| Formula | Case | Method | ²⁷Al quadrupolar coupling constant [MHz] | Site spin magnetisation (Voronoi-cell integration) [electrons] |
|---|---|---|---|---|
| AlN (aluminium nitride) | Ni at the Al position, charge -1, spin 1, about Cs symmetry, nucleus: Al with 4 N at 1.85 to 1.92 Å, 3.06 Å from the atom with the most spin | PBEsol on HSE06 geometries | -4.46 | 0.004 |
| α-aluminium oxide | Bi at the Al position, charge -1, spin 1/2, about C3 symmetry, nucleus: Al with 6 O at 1.85 to 2.00 Å, 4.65 Å from the atom with the most spin, mean of 3 alike | r²SCAN on HSE06 geometries | 2.60 | 0.003 |